Crystal; System; Method; Remark; Result
t-Hf0.5Zr0.5O2 (101) slab in vacuum (P42/nmc, 5 cation layers); Miller indices referred to a 3.6 × 3.6 × 5.2 Å cell, alternating Hf and Zr planes, 1 O each replaced by 2 F per surface per 45 Å² cell; one-shot HSE06 on r2SCAN+rVV10 orbitals and geometries; "this method missed its lab check; the k-mesh can miss a band edge"; "bulk-referenced ionization potential on the side with the higher vacuum level 9.14 eV; bulk-referenced ionization potential on the side with the lower vacuum level 9.10 eV"
substrate-free ultrathin HfO2 film (polar orthorhombic Pmn21 parent phase, (101) orientation, 2 cation layers); indices referred to a 3.4 × 5.1 × 3.8 Å cell, clean surfaces, faces labeled by the as-cut polarization; HSE06 on r2SCAN+rVV10 geometries; "not checked against measurements; the film left that phase as it relaxed, and what it became depends on the search; the k-mesh can miss a band edge"; "ionization energy at the positive polar face 8.32 eV; ionization energy (IE) at the face with negative polarization charge 8.32 eV; electron affinity of the positive polar surface 2.40 eV; electron affinity of the negative polar surface 2.40 eV; calculated band gap (counting any surface states) 5.91 eV"